compound	system	method	remark	C_Q (e²qQ/h) of ¹⁷O [MHz]	quadrupolar asymmetry parameter ηQ
amorphous InGaZnO4 of low density (5.24 g/cm³)	O atom (bonded to 3 In and 1 Zn; 3.11 Å from the defect) at an O vacancy holding two H (charge 0; as two H on metals; the missing O was bonded to 2 Ga and 1 Zn; nearest metals Ga at 1.9 Å, Zn at 2.1 Å, Ga at 2.2 Å, In at 3.4 Å and Ga at 3.7 Å)	r2SCAN	such values missed their lab check; a learned potential made the glass	3.62	0.74